formula & symmetry & functional & result \\
\hline
Gd3ONS2 & C2/m & r2SCAN & nearest-neighbour bond length d(Gd–N) 2.17 Å; nearest-neighbour bond length d(Gd–O) 2.28 Å; nearest-neighbour bond length d(Gd–S) 2.78 Å \\
YAgGa & C2/m & r2SCAN & smallest gallium–gallium separation d_min 2.52 Å; nearest-neighbour bond length d(Ag–Ga) 2.61 Å; nearest-neighbour bond length d(Y–Ag) 3.09 Å \\
tetragonal Pt2RuSc3 & No. 123 & r2SCAN & nearest-neighbour bond length d(Sc–Ru) 2.78 Å; nearest-neighbour bond length d(Sc–Pt) 2.81 Å \\
tetragonal Al4Mg & No. 87 & r2SCAN & smallest aluminum–aluminum separation d_min 2.84 Å; nearest-neighbour bond length d(Mg–Al) 2.89 Å \\
Cs3SbBr2F6 & C2/m & r2SCAN & nearest-neighbour bond length d(Sb–F) 1.89 Å; nearest-neighbour bond length d(Cs–F) 3.15 Å; nearest-neighbour bond length d(Cs–Br) 3.46 Å \\
orthorhombic Pu2CsCl7 & No. 65 & r²SCAN+U & nearest-neighbour bond length d(Pu–Cl) 2.73 Å; nearest-neighbour bond length d(Cs–Cl) 3.75 Å \\
tetragonal Ga4ZnBa2Ge3 & No. 115 & r2SCAN & nearest-neighbour bond length d(Ga–Ge) 2.61 Å; nearest-neighbour bond length d(Zn–Ga) 2.66 Å; nearest-neighbour bond length d(Ba–Zn) 3.44 Å \\
monoclinic PaScLi2S4 & No. 10 & r2SCAN & nearest-neighbour bond length d(Li–S) 2.62 Å; nearest-neighbour bond length d(Sc–S) 2.63 Å; nearest-neighbour bond length d(Pa–S) 2.72 Å \\
BaCuAl & P213 & r2SCAN & nearest-neighbour bond length d(Cu–Al) 2.45 Å; nearest-neighbour bond length d(Ba–Cu) 3.09 Å \\
cubic IrF3 & No. 227 & r2SCAN & nearest-neighbour bond length d(Ir–F) 2.01 Å \\
rhombohedral CdLi2GeBr6 & No. 146 & r²SCAN+rVV10 & nearest-neighbour bond length d(Li–Br) 2.67 Å; nearest-neighbour bond length d(Cd–Br) 2.72 Å; nearest-neighbour bond length d(Ge–Br) 2.76 Å \\
monoclinic Al13Tl3S21 & No. 8 & r2SCAN & nearest-neighbour bond length d(Al–S) 2.18 Å; nearest-neighbour bond length d(Tl–S) 3.06 Å \\
Rb2ZnNp3O12 & C2/m & r²SCAN+U & nearest-neighbour bond length d(Np–O) 1.86 Å; nearest-neighbour bond length d(Zn–O) 2.04 Å; nearest-neighbour bond length d(Rb–O) 3.21 Å \\
monoclinic CoMgBaF7 & No. 14 & r²SCAN+U & nearest-neighbour bond length d(Co–F) 1.82 Å; nearest-neighbour bond length d(Mg–F) 1.89 Å; nearest-neighbour bond length d(Ba–F) 2.60 Å \\
orthorhombic C6H13ClN2 & No. 36 & r²SCAN+rVV10 & nearest-neighbour bond length d(H–N) 1.06 Å; nearest-neighbour bond length d(C–H) 1.09 Å; nearest-neighbour bond length d(C–N) 1.47 Å; nearest-neighbour bond length d(H–Cl) 2.01 Å \\
rhombohedral PuCe3K4Se8 & No. 166 & r²SCAN+rVV10 & nearest-neighbour bond length d(Pu–Se) 2.96 Å; nearest-neighbour bond length d(Ce–Se) 2.99 Å; nearest-neighbour bond length d(K–Se) 3.30 Å \\
tetragonal RhNi9Cr2 & No. 123 & r2SCAN & nearest-neighbour bond length d(Cr–Ni) 2.49 Å; smallest nickel–nickel separation d_min 2.51 Å; nearest-neighbour bond length d(Ni–Rh) 2.51 Å \\
rhombohedral AuPtNi2Sc4 & No. 166 & r2SCAN & nearest-neighbour bond length d(Sc–Ni) 2.72 Å; nearest-neighbour bond length d(Sc–Pt) 2.77 Å; nearest-neighbour bond length d(Sc–Au) 2.83 Å \\
hexagonal Al3MgCa3Ge2 & No. 189 & r2SCAN & nearest-neighbour bond length d(Al–Ge) 2.72 Å; nearest-neighbour bond length d(Mg–Al) 2.87 Å; nearest-neighbour bond length d(Ca–Mg) 3.08 Å \\
monoclinic Bi3Mg2Sr2 & No. 12 & r²SCAN+rVV10 & nearest-neighbour bond length d(Mg–Bi) 2.89 Å; nearest-neighbour bond length d(Sr–Bi) 3.37 Å \\
GeP2 & Pbam & r²SCAN+rVV10 & smallest phosphorus–phosphorus separation d_min 2.28 Å; nearest-neighbour bond length d(Ge–P) 2.31 Å \\
monoclinic C14H18BrF2NO3 & No. 4 & r²SCAN+rVV10 & nearest-neighbour bond length d(H–N) 1.02 Å; nearest-neighbour bond length d(C–H) 1.08 Å; nearest-neighbour bond length d(C–O) 1.23 Å; nearest-neighbour bond length d(C–F) 1.34 Å; smallest carbon–carbon separation d_min 1.38 Å; nearest-neighbour bond length d(C–Br) 1.89 Å \\
monoclinic C6H10Br4FeN2 & No. 11 & r²SCAN+rVV10 & nearest-neighbour bond length d(N–H) 1.02 Å; nearest-neighbour bond length d(H–C) 1.08 Å; smallest carbon–carbon separation d_min 1.36 Å; nearest-neighbour bond length d(Fe–Br) 2.34 Å \\
monoclinic Cr3ScO9 & No. 9 & r²SCAN+U & nearest-neighbour bond length d(Cr–O) 1.63 Å; nearest-neighbour bond length d(Sc–O) 2.07 Å \\
K2Al2Si3S10 & Fdd2 & r²SCAN+rVV10 & nearest-neighbour bond length d(Si–S) 2.10 Å; nearest-neighbour bond length d(Al–S) 2.24 Å; nearest-neighbour bond length d(K–S) 3.26 Å \\
C7H4N3OTl & P21/c & r²SCAN+rVV10 & nearest-neighbour bond length d(C–H) 1.08 Å; nearest-neighbour bond length d(C–N) 1.16 Å; nearest-neighbour bond length d(O–N) 1.30 Å; smallest carbon–carbon separation d_min 1.38 Å; nearest-neighbour bond length d(Tl–O) 2.58 Å \\
orthorhombic InTbSr2S5 & No. 36 & r2SCAN & nearest-neighbour bond length d(In–S) 2.40 Å; nearest-neighbour bond length d(Tb–S) 2.69 Å; nearest-neighbour bond length d(Sr–S) 2.99 Å \\
orthorhombic VRb2O2F3 & No. 62 & r2SCAN & nearest-neighbour bond length d(V–O) 1.63 Å; nearest-neighbour bond length d(V–F) 1.86 Å; nearest-neighbour bond length d(Rb–F) 2.75 Å \\
monoclinic GaBiLi4O6 & No. 5 & r2SCAN & nearest-neighbour bond length d(Ga–O) 2.00 Å; nearest-neighbour bond length d(Li–O) 2.06 Å; nearest-neighbour bond length d(Bi–O) 2.09 Å \\
cubic AlNi2Mg & No. 225 & r2SCAN & nearest-neighbour bond length d(Mg–Ni) 2.54 Å; nearest-neighbour bond length d(Ni–Al) 2.54 Å \\
monoclinic Sr2CN2I2 & No. 12 & r²SCAN+rVV10 & nearest-neighbour bond length d(C–N) 1.23 Å; nearest-neighbour bond length d(Sr–N) 2.61 Å; nearest-neighbour bond length d(Sr–I) 3.28 Å \\
rhombohedral GaCa2NaCl6 & No. 146 & r²SCAN+rVV10 & nearest-neighbour bond length d(Ca–Cl) 2.70 Å; nearest-neighbour bond length d(Na–Cl) 2.78 Å; nearest-neighbour bond length d(Ga–Cl) 2.92 Å \\